Simulation summary

We ran HSE06 hybrid DFT on trigonal MgAs2O6 [No. 162] and found that its volume is 9.9 Å³ per atom.

We ran r2SCAN meta-GGA on a (1 0 0) slab of monoclinic Sc3Zn7Ga2 [No. 12] (thickness t = 8.5 Å) and found that its density of states within about 0.2 eV of the Fermi level is 0.587 states/eV per atom.

We ran r2SCAN meta-GGA on Sc5SiSe4 [I4/m] and found that its bulk modulus is 83 GPa.

When Ca3Tl4Al2 [C2/m] is calculated with r2SCAN meta-GGA, the reflectance at 589 nm is 61.23 %, the refractive index at 589 nm is 3.265, the extinction coefficient at 589 nm is 3.937, the refractive index at 193 nm is 0.519 and the extinction coefficient at 193 nm is 1.857.

When rhombohedral Ag5Sn [No. 155] is calculated with DFT (PBEsol), the density of states within about 0.4 eV of the Fermi level is 0.271 states/eV per atom and the highest zone-centre vibration of the computed cell is 166.4 cm⁻¹.

We ran r2SCAN meta-GGA on the (110) surface of TiAu3Zn2 [P4/mmm] (4.3 Å film) and found that its mean distance to the nearest neighbour is 2.681 Å, its distance between the film's outermost nuclei is 2.480 Å and its shortest distance between two atoms is 2.653 Å.

We ran HSE06 hybrid DFT on a neutral Au vacancy in tetragonal La2Pt3AuAl4 [No. 115] (calculated in a cell of 40 atoms) and found that its density of states within about 0.4 eV of the Fermi level is 0.561 states/eV per atom.

We ran HSE06 hybrid DFT on the (100) surface of Ga5NAs4 [Imm2] (3.8 Å film) and found that its calculated band gap is 2.65 eV.